Simulation summary

## α-Al2O3 in R-3c, interstitial O, charge -1, spin 1/2, about C2 symmetry, nucleus: Al with 6 O at 1.82 to 2.02 Å, 3.95 Å from the atom with the most spin, mean of 2 alike
r2SCAN on HSE06 geometries results
remark: this charge is never the stable one; the isotropic part lacks core polarization
isotropic component of the aluminum-27 hyperfine interaction: 10.6 MHz
b(²⁷Al) = (A∥ − A_iso)/2: 1.14 MHz